DFT results

r2SCAN meta-GGA run on AgBTe2 (I-42d, no. 122) finished: calculated band gap = 1.46 eV
AMSET without the carriers' screening of phonons (r²SCAN's bands fitted to HSE06's, with spin-orbit coupling) run on Ag2In2SeS3 (C2, no. 5) finished: mobility of electrons at 600 K by AMSET = 128 cm²/(V s), peak power factor with electrons at 600 K by AMSET = 4.5 μW/(cm K²), Seebeck coefficient with 10¹⁹ electrons per cm³ at 600 K by AMSET = -169 μV/K, peak figure of merit with electrons at 600 K for an assumed lattice = 0.22, mobility of electrons at 600 K by AMSET along the second-best axis = 129 cm²/(V s), rate at which polar phonons scatter electrons in the pure crystal at 600 K = 72.9 per ps
r2SCAN meta-GGA run on monoclinic hafnium molybdate (C2/c, no. 15) finished: electrons' distance to the next band at their edge = 0.30 eV, holes' least distance to the next band, among the states near their edge = 0.00 eV, hole mass in the lightest direction = 2.48 mₑ, hole mass in the heaviest direction = 7.01 mₑ, distance from the holes' edge to the other spin's = 0.00 eV, holes' distance to the next band at their edge = 0.06 eV
r²SCAN+rVV10 run on gamma-trimeric sulfur trioxide(010) surface finished: surface energy = 0.11 J/m2
r²SCAN+rVV10 run on chalcopyrite-ordered Ga2SbAs finished: lattice thermal conductivity along a at 300 K by the Boltzmann equation in r2SCAN = 22.80 W/(m K), lattice thermal conductivity along b at 300 K by the Boltzmann equation in r2SCAN = 22.80 W/(m K), lattice thermal conductivity along c at 300 K by the Boltzmann equation in r2SCAN = 20.05 W/(m K), free path beyond which half of the heat is carried at 300 K by the Boltzmann equation in r2SCAN = 193.8 nm, mean lattice thermal conductivity with one isotope of each element at 300 K by the Boltzmann equation in r2SCAN = 22.26 W/(m K), share of the heat-carrying phonons' scattering that is by four-phonon collisions at 300 K by the Boltzmann equation in r2SCAN = 10.0 %
r²SCAN+U run on CaLaFeMoO6 (Pc, no. 7) finished: density = 5.82 g/cm³, energy above competing phases = 17 meV/atom
r2SCAN meta-GGA run on Cu8GeS6 (Pna2_1, no. 33) finished: density = 5.27 g/cm³, energy above competing phases = 77 meV/atom, cohesive energy = 3.76 eV/atom; vs measured: Cu8GeS6 (Pmn21): density = 5.28 g/cm³ (theoretical density from X-ray cell)
r2SCAN meta-GGA run on Mn3Co4Ga (I4/mmm), (112) surface finished: work function = 4.10 eV
r2SCAN meta-GGA run on Sr4Rh3C5 (C2/m, no. 12) finished: resistivity times mean free path = 44.2 10⁻¹⁶ Ω m², resistivity times mean free path, along the best axis = 18.4 10⁻¹⁶ Ω m², spin polarisation of the current, negative for the minority spin = 0.00 %
r²SCAN, static, by perturbation theory run on Rb2GeF6 (P63mc) finished: largest static d for like polarisations = 0.07 pm/V, powder-averaged static d = 0.0575 pm/V
HSE06 hybrid DFT run on Cd2SnGeP4 (I-4, no. 82) finished: complexity factor of the electrons in HSE06 = 0.9, electron mass in HSE06, in the lightest direction = 0.10 mₑ, electron mass in HSE06, in the heaviest direction = 0.11 mₑ, least vertical distance from the electrons' band to the next, near its edge, in HSE06 = 0.66 eV, assured complexity factor of the electrons in HSE06 = 0.9, assured density-of-states mass of the electrons in HSE06 = 0.10 mₑ
r2SCAN meta-GGA run on Ni3RhAl4 (P4/mmm), (110) surface, no spin finished: work function = 4.85 eV